Simulation summary

Compound; System; Method; Remark; Br 3d5/2 core-level binding energy (CLBE, from the surface's pre-adsorption vacuum level, aligned to one measured peak) [eV]
a-SiO2 functionalized with OH at 4.1 groups/nm²; "Br atom (in AlBr; bonded to Al) of the adsorbed product of the step O-H* + O-AlBr2* → (O)2AlBr* + HBr (earlier: AlBr3 monomer binds at O-H and loses Br as HBr), at a coverage of 0.69/nm²"; r2SCAN ΔSCF on r2SCAN+rVV10 geometries; "its lab check passed, but had no case like this; one small patch, and a learned potential made the glass; the surface is metastable, as it has a lower form; the product may have lower forms"; 75.12
hydroxylated hexagonal La2O3(0001) surface at a coverage of 10.0 OH nm⁻²; "Br atom (bonded to 2 La of the surface; accepting 2 H bonds from O) of reacted HBr (split into Br (on La) and H (on O)), at a coverage of 0.83/nm²"; PBEsol ΔSCF on r2SCAN+rVV10 geometries; "its lab check passed, but had no case like this; one of several forms of this termination; the surface is metastable, as it has a lower form; other products may be lower; a little less sure, as it converged slowly"; 72.23